| Formula | Symmetry | Case | Functional | Remark | Result |
|---|---|---|---|---|---|
| tetragonal Ta4V3Rh | #123 | Mo_{V} defect (site 3 of 3), 1 of 12 replaced | mBEEF | - | density of states N(E) averaged over approximately EF ± 0.4 eV 1.025 states/eV per atom |
| monoclinic CsAuI4O12 | #5 | N_{O} defect (site 3 of 6), doped with 8.33% nitrogen | PBEsol | - | calculated HOMO-LUMO gap 0.865 eV |
| rhombohedral ZnInAsTe | #160 | - | PBEsol | - | calculated VBM–CBM gap 0.23 eV |
| triclinic CsSnGaF6 | #1 | - | HSE06 | - | calculated widest gap in the density of states around EF 5.562 eV; calculated HOMO-LUMO gap 5.562 eV |
| triclinic Mg2Nb2O7 | #2 | V_{O}[0] defect (site 5 of 7), calculated in a cell of 44 atoms | optB88-vdW | - | calculated widest gap in the density of states around EF 2.320 eV; calculated HOMO-LUMO gap 1.034 eV |
| monoclinic Cd2ZnWO6 | #14 | Hg_{Zn} defect, 1 of 4 replaced | HSE06 | - | calculated widest gap in the density of states around EF 3.137 eV; calculated HOMO-LUMO gap 3.137 eV |
| TiTa2WN4 | P3m1 | (11-20) surface, 4.3 Å film | HSE06 | doubtful: it includes the strain energy of another functional's geometry | surface energy 3.28 J m-2 |
| tetragonal BaCa2Au2 | #139 | (100) surface, slab thickness = 4.8 Å | HSE06 | doubtful: it includes the strain energy of another functional's geometry | surface energy 0.41 J m-2 |